Simulation summary

| compound | case | functional | remark | result |
|---|---|---|---|---|
| a 5-atom In cluster on bare monoclinic HfO2(-111) | unreacted with the surface | r²SCAN+rVV10 | this method missed its lab check; a larger cell may hold a lower, longer shape; the flat form isn't level | energy of the heaped or upright form less the flat-lying form 0.38 eV |
| bare NiSi(010), in the setting Pnma, whose b is the shortest axis | etch step CCl4(g) → CCl2 (on 2 Ni) + 2 Cl (each on 1 Si), where the CCl2 is held only through its Cl, with no bond from its C to the surface (CCl4 breaking its C-Cl bond), 1.13 nm² cell | RPBE//r²SCAN+rVV10 | not checked against measurements; a far lower form of the product probably exists; a structure isn't fully relaxed; the surface is metastable, as it has a lower form | energy of reaction, separated reactants to product -0.85 eV |
| α-cristobalite SiO2(101) with 4.9 single silanols per nm² | Cl atom (in ClF2; bonded to 2 F, and to O of the surface) of reacted ClF3 (split into ClF2HO (with OH from the slab, with no bond to the surface) and F (on Si)), coverage 0.61 per nm² | r²SCAN ΔSCF on r²SCAN+rVV10 geometries | its lab check passed, but had no case like this; other products may be lower; less sure, as electrons probably drifted into a level that the hole pulls down | Cl 2p3/2 binding energy (referenced to the vacuum level of the adsorbate-free surface, calibrated to one measured line) 210.47 eV |
| Ge substituting for one Si atom at a depth of 2.5 Å in Si-terminated tetragonal WSi2(112) | - | RPBE on rescaled rev-vdW-DF2 geometries | the same calculation in rev-vdW-DF2 missed its lab check on pure metals | Ge_Si defect formation energy with chemical potentials from solid Ge and solid Si 0.87 eV; E_seg (vs. equivalent site 4.4 Å deep, negative when this site is preferred) 0.13 eV |